According to PBEsol ΔSCF on r²SCAN+rVV10 geometries, a surface Zn atom (bonded to 3 O, and to O of the adsorbate; 1.6 Å below the adsorbate-free surface's top heavy atom) beside intact adsorbed acetic acid on bare amorphous InGaZnO4 (coverage 0.86 per nm²) (remark: its lab check passed, but had no case like this; one small patch, and a learned potential made the glass; its calibration, in a metal, may not carry over; at best metastable, as a reacted form is lower) has a Zn 2p3/2 core-level binding energy (CLBE, from the surface's pre-adsorption vacuum level, aligned to one measured peak) of 1027.27 eV.